Computed values

formula	symmetry	system	theory	remark	result
Be2 Mg1 S2 Se1	#9	+2.4% uniaxial deformation along [001]	CHGNet 0.3.0+D3(BJ) (machine-learned potential)	-	total energy per atom referenced to zero strain 1.963 meV atom⁻¹; axial stress under uniaxial loading (tensile positive) 1.577 GPa
Al1 Mn1 Nb1	#194	constrained to the TiNbAl lattice	HSE06 hybrid DFT	doubtful	average DOS within approximately ±0.2 eV of the Fermi level 0.483 states/eV per atom
Cl3 I1 Pb1 Tl2	#8	-	DFT (PBEsol)	-	average electronic part of the relative permittivity 4.335; orientationally averaged refractive index in the long-wavelength limit 2.082
Hf4CuGeN2	P-6m2	-	MACE-MPA-0 (machine-learned potential)	-	average volume per atom 15.2 Å^3/atom
magnesium hexafluorozirconate	#225	-	DFT-LDA	-	E_form -3.92 eV per atom
N6 Pb3 W2	#139	constrained to the Ca3W2N6 lattice	r2SCAN meta-GGA	-	softest optical mode frequency at q = 0 (negative if unstable) 41.29 cm⁻¹
TaNbRu4Pt2	I4/mmm	-	HSE06 hybrid DFT	-	average DOS within approximately ±0.2 eV of the Fermi level 0.488 states/eV per atom; Voigt–Reuss–Hill shear modulus 191.2 GPa; Young's modulus (Voigt–Reuss–Hill average) 476.0 GPa; elastic tensor component C11 578.1 GPa; elastic tensor component C12 126.8 GPa; elastic tensor component C13 232.4 GPa
Ca1 H1 Na2 Sb1	#123	-	HSE06 hybrid DFT	-	calculated E_gap 1.08 eV
ε-Cu3Sn	#59	biaxial ε∥ = -2.4%, (010) plane	MACE-MPA-0 (machine-learned potential)	-	total energy per atom referenced to zero strain 7.673 meV atom⁻¹; mean biaxial stress (tension positive) -3.462 GPa
ordered Ba5Mg0.5Cd0.5	#139	-	DFT (PBEsol)	-	elastic tensor component C44 10.11 GPa; Poisson's ratio (Hill) 0.215; longitudinal sound speed in the polycrystalline material 2.221 km s⁻¹; polycrystalline transverse sound velocity 1.339 km s⁻¹; Debye temperature (elastic) 118.6 K
Br1 Cs1 O3	#160	-	HSEsol	-	calculated Eg^dir 5.789 eV
Ir1 Nb1 Si1	#216	-	PET-MAD-S 1.6 (machine-learned potential)	-	longitudinal sound speed in the polycrystalline material 5.510 km s⁻¹; polycrystalline transverse sound velocity 2.885 km s⁻¹; Debye temperature (elastic) 370.4 K
MgHfIrRh	F-43m	-	HISS	-	average volume per atom 15.7 Å^3/atom
Be1 S2 Se2 Zn3	#35	biaxial ε∥ = +0.5%, (001) plane	PET-OMat-S (machine-learned potential)	-	total energy per atom referenced to zero strain 0.304 meV atom⁻¹; mean biaxial stress (tension positive) 0.474 GPa
Mg1 Se1 Te3 Zn3	#25	-	r2SCAN meta-GGA	without LO-TO splitting	top zone-centre optical mode 278 cm⁻¹
As4 Ca1 Zn5	#164	-	DFT (PBEsol)	-	softest optical mode frequency at q = 0 (negative if unstable) 27.85 cm⁻¹